Computed values

r²SCAN run on Y4Ag3Zn (P4/mmm), (110) surface, 5.0 Å film finished: calculated VBM–CBM gap = 0.00 eV
PBEsol+DMFT run on Ni1 Pt3, (100)-oriented film, ~8 Å thick finished: calculated VBM–CBM gap = 0.00 eV
LDA run on CaAg2GeF8 (Cmmm), (010) surface, 7.6 Å film finished: calculated VBM–CBM gap = 1.93 eV
PBEsol run on Mg4In2AsPN8 (Pm) finished: calculated VBM–CBM gap = 1.69 eV
PBEsol+D3 run on Ag2 Au1 Ca3 P1 Sb2 (Amm2, No. 38) finished: calculated VBM–CBM gap = 0.00 eV
r²SCAN run on Ga1 Yb1 (Pm-3m, No. 221) (remark: 4f levels left out) finished: calculated VBM–CBM gap = 0.00 eV
TM run on Ag3 Pd5(110) surface (Fmmm, No. 69), 11.4 Å slab finished: calculated VBM–CBM gap = 0.00 eV
HSE06 run on Cu1 In1 Sn1(11-20) surface (R-3m, No. 166), 6.7 Å slab finished: calculated VBM–CBM gap = 0.00 eV